First-principles data

Crystal & Space group & System & Functional & Remark & Result & experiment \\
\hline
low quartz (O$_2$Si) & - & biaxial ε$_∥$ = +0.75%, (0001) plane & PBE+D4 & - & electron effective mass 0.50 m_e & O2Si (amorphous): electron mass = 0.5 m_e (film, tunnelling effective mass, thermally grown thin oxide, Fowler-Nordheim tunnelling) \\
Cr2MoN3 & P-62c & - & BLYP & doubtful: it includes the strain energy of another functional's geometry & total energy with respect to the P-62m configuration with 50% unlike-atom pairs -17.22 meV atom⁻¹ & - \\
F$_2$K$_3$O$_3$V & Fmm2, No. 42 & - & PBE+U & - & largest atomic spin magnetic moment 0.000 Bohr magnetons & - \\
rocksalt InN & - & - & DFT-PBEsol & - & highest Γ-point phonon frequency of the simulation cell 478.9 cm-1 & - \\